Calculated properties

[SevenNet-0 (machine-learned potential)] trigonal Al2GaBSb4 (P3m1) (remark: without LO-TO splitting): highest zone-center phonon frequency = 464 cm⁻¹
[LDA] trigonal ordered WS0.75Se1.25 (P3m1), -1% biaxial strain in the (0001) plane (remark: doubtful): mean electron effective mass = 0.51 electron masses
[r²SCAN] trigonal Zn3S2Se (P3m1), +3% biaxial strain in the (0001) plane: lattice constant a = 3.990 Å, lattice constant c = 18.66 Å, density = 4.378 g/cm³, mean distance to the nearest neighbour = 2.371 Å, shortest distance from Se to its first shell of neighbours = 2.447 Å, longest distance from Se to its first shell of neighbours = 2.456 Å
[GFN1-xTB (tight binding)] rhombohedral Ga5AlN6 (gallium aluminum nitride) (R3): bulk modulus = 98 GPa